Calculated properties

Task: estimate the PET-OMat-S (machine-learned potential) result for a Zn-on-Fe substitution (ZnFe) in Co-Fe compound CoFe (#166) (1 in 16).
Answer: substitution energy -0.18 eV

Q: What does PBE+D3(BJ) give for a Cl-on-Se substitution (ClSe) in 2H-tungsten diselenide (1 in 16) (remark: doubtful: the cell may not be fully relaxed)?
A: The substitution energy is 1.02 eV.

Q: What does PET-MAD-S 1.6 (machine-learned potential) give for a Ge-on-P substitution (GeP) in Ga2NP (#160) (1 in 7)?
A: The substitution energy is 2.13 eV.

Q: What does DFT (LDA) give for an As-on-Se substitution (AsSe) in chalcopyrite silver gallium selenide (#122) (1 in 16) (remark: doubtful: it includes the strain energy of another functional's geometry)?
A: The substitution energy is 1.34 eV.

Q: What does PBE+D3(BJ) give for C substituting for As in MgCuAs (P4/nmm) (1 in 8) (remark: doubtful: it includes the strain energy of another functional's geometry)?
A: The substitution energy is 3.47 eV.

Task: estimate the DFT (r2SCAN) result for a B-on-Si substitution (BSi) (site 2 of 5) in CSi5 (#156) (1 in 20) (remark: doubtful: it includes the strain energy of another functional's geometry).
Answer: substitution energy -0.58 eV

Task: estimate the DFT (r2SCAN) result for a S-on-Cl substitution (SCl) in Ac2O2BrCl (#99) (1 in 4).
Answer: substitution energy 3.04 eV

Q: What does rev-vdW-DF2 give for Ga substituting for Ge (site 2 of 2) in ScGe2SbTe5 (P3m1) (1 in 8)?
A: The substitution energy is -0.08 eV.

Task: estimate the PET-OMAD-S (machine-learned potential) result for a Ga-on-Hg substitution (GaHg) in Sr-Hg compound SrHg (#221) (1 in 16).
Answer: substitution energy 0.47 eV

Task: estimate the DFT (PBE) result for Ga substituting for Ge (site 3 of 3) in Ge3Si3N8 (Pm) (1 in 6).
Answer: substitution energy 0.70 eV

Task: estimate the MACE-MPA-0 (machine-learned potential) result for Cd substituting for Y (site 3 of 3) in Y3ScO6 (R3) (1 in 9).
Answer: substitution energy 6.83 eV

Q: What does DFT (PBE) give for a Nb-on-Mo substitution (NbMo) in ReMoS2Te2 (#44) (1 in 4)?
A: The substitution energy is -0.42 eV.

Task: estimate the DFT (PBEsol) result for a La-on-Zr substitution (LaZr) (4-fold site) in hafnium zirconium titanium oxide HfZr2TiO8 (#82) (1 in 8) (remark: doubtful).
Answer: substitution energy 2.89 eV

Q: What does DFT (PBE) give for a S-on-O substitution (SO) (next to 6 Mg) in magnesium zinc oxide Mg3ZnO4 (#221) (1 in 16)?
A: The substitution energy is 4.55 eV.

Task: estimate the AM05 result for a Ge-on-Si substitution (GeSi) (7-fold site) in titanium nickel silicide TiNiSi4 (#166) (1 in 16) (remark: doubtful: it includes the strain energy of another functional's geometry).
Answer: substitution energy 0.36 eV

Task: estimate the SCAN result for a Pb-on-Cu substitution (PbCu) in copper aluminum ditelluride (#166) (1 in 7) (remark: doubtful: it includes the strain energy of another functional's geometry).
Answer: substitution energy -0.10 eV